Simulation summary

DFT-PBE gives a (110)-oriented FeCoPt2 surface (Pmmm) (8.8 Å thick) an average nearest-neighbor distance ⟨dNN⟩ of 2.596 Å, a separation of the film's two opposite outermost atomic planes of 6.643 Å and a smallest interatomic separation of 2.547 Å. SCAN predicts that Si on the Sb site in marcasite-type CrSb2 (1 in every 16 substituted) (remark: not the ground state) has a N(E) within ~0.4 eV of EF of 0.265 states/eV per atom, a DOS spin polarization near EF of 1.68 %, a net spin magnetization integrated over the cell of 25.19 Bohr magnetons and a maximum local spin moment of 3.368 Bohr magnetons. MACE-MPA-0 (machine-learned potential) gives the (11-20) surface of InAlAsSb (P3m1) (10.8 Å film) a specific surface energy of 0.45 J m⁻². HSE06@PBE predicts that a (101)-oriented Bi2O2Se surface (I4/mmm) (7.4 Å thick) has a calculated band gap Eg of 2.55 eV. DFT-PBE predicts that Na substituting for K in KYF4 (R-3m) (1 in 4) has a calculated width of the largest electronic gap close to EF of 7.031 eV and a calculated highest occupied to lowest unoccupied eigenvalue gap of 7.031 eV. r2SCAN+D4 gives a (0001)-oriented Ag2In3 surface (P-3m1) (11.7 Å thick) a work function Φ of 4.27 eV. PET-OMAD-S (machine-learned potential) gives a (11-20)-oriented GaAlNAs surface (P3m1) (3.6 Å thick) a specific surface energy of 0.20 J m⁻². DFT-PBEsol predicts that a neutral C-on-N antisite (site 1 of 2) in Ta6CN2 (P312) (27-atom cell, from the pure elements) has a formation energy E_f of 1.32 eV.